DFT results

HSE06 predicts that interstitial O near the interface of amorphous HfO2 on amorphous In2O3 (1.4 Å into the amorphous In2O3 from interface 1, bonded to 2 In + 1 O at charge +2, bonded to 4 In at charge -2) (remark: one site in one model; a metastable level; the glass itself may hold the carrier; not converged with the cell's size; this method missed its lab check) has an E(-1/-2) − EV, with EV of amorphous In2O3 of 1.15 eV, an energy from the -1/-2 transition level up to the amorphous In2O3 CBM of 0.89 eV, an E(-1/-2) − EV, with EV of amorphous HfO2 of 1.42 eV and an energy from the -1/-2 transition level up to the amorphous HfO2 CBM of 4.13 eV.